[RPBE on r2SCAN geometries] Sb on Mo's site in amorphous Mo2C, mean over sites (remark: not checked against measurements; a learned potential made the glass; some hops differ from the host atom's; sites were chosen for an easy hop of the host's atom): vacancy binding energy, Eb, with a neighbouring Mo vacancy (positive if attractive) = 0.59 eV
[PBEsol on r2SCAN geometries] In-for-Mo substitution in amorphous Mo2C, mean over sites (remark: not checked against measurements; a learned potential made the glass; sites were chosen for an easy hop of the host's atom): vacancy binding energy, Eb, with a neighbouring Mo vacancy (positive if attractive) = 0.56 eV